Computed values

Calculations on CaSn3Te4 (space group I4132) with HSE06 yield a theoretical band gap of 1.01 eV.

With r2SCAN+rVV10, we obtain for the (0001) face of trigonal ordered Rb₁.₅K₀.₅TeO₃ (space group P3̄, #147) (against: Si) (remark: about 0.4 eV more on a face of like energy) a semilocal ionisation energy of 4.22 eV and a semilocal electron affinity of 0.33 eV.

With r2SCAN, we obtain for rhombohedral LiHf₈Ti₁₆C₁₆S₁₂ (space group R3m, #160) a density of 6.39 g/cm³, an energy above competing phases of 89 meV/atom, a cohesive energy of 6.63 eV/atom and a states at Fermi level of 0.40 per eV per atom.

Calculations on TiP2 (space group Pnma) with r2SCAN yield a volume of 14.2 Å³ per atom.

With rev-vdW-DF2, we obtain for monoclinic Zr₂TeI₂ (space group Cm, #8) a density of 6.49 g/cm³, an energy above competing phases of 18 meV/atom and a states at Fermi level of 0.33 per eV per atom.

Calculations on the (010) face of orthorhombic PbNb₂Mo₄S₁₂ (space group Pnnm, #58) (against: TiO2) with HSE06, as a correction to r2SCAN+rVV10 yield an ionisation energy by HSE06 of 4.78 eV and an electron affinity by HSE06 of 3.41 eV.

Calculations on orthorhombic TiNbMoAl₃Si₃ (space group Fdd2, #43) with r2SCAN yield a bulk modulus of 157 GPa.

With PBEsol, we obtain for rhombohedral Li₆WO₆ (space group R3̄, #148) a formation energy of -2.19 eV per atom.

With r2SCAN, we obtain for monoclinic AgNiO₂ (silver nickel oxide) (space group C2/m, #12) a formation energy of -0.81 eV per atom.

Calculations on tetragonal K₃SiH₃S₂ (space group I4cm, #108) with HSEsol yield a volume of 22.1 Å³ per atom.

Calculations on monoclinic Na₃Pr₂YO₆ (space group C2/m, #12) with r2SCAN+rVV10, without spin-orbit coupling, averaged at 300 K, over all directions yield a mean hole mass of 4.74 mₑ.

Calculations on tetragonal Mg₂NiF₆ (space group P4₂/mnm, #136) with r2SCAN yield a bulk modulus of 111 GPa.